Calculated properties

compound	case	method	remark	Zr 3d5/2 core ionization energy (relative to the vacuum level of the surface with no adsorbate, calibrated using one experimental peak) [eV]
ZrO2(001) (monoclinic, hydroxylated, bridging OH at 7.5 nm⁻²)	surface Zr atom (bonded to 6 O, and to N of the adsorbate; 1.0 Å below the adsorbate-free surface's top heavy atom) beside the adsorbed product of the step O-H* + O-Hf(C5H5)(NMe2)2* → (O)2Hf(C5H5)(NMe2)* + HNMe2 (earlier: HfCp(NMe2)3 binds at O-H and loses NMe2 as HNMe2), at a coverage of 0.93/nm²	r²SCAN ΔSCF on r²SCAN+rVV10 geometries	its lab check passed, but had no case like this; its calibration, in a metal, may not carry over; the product may have lower forms; less sure for a transition metal in a compound	186.52